r2SCAN gives U2Ni2In (P4/mbm) a volume of 19.7 Å³ per atom.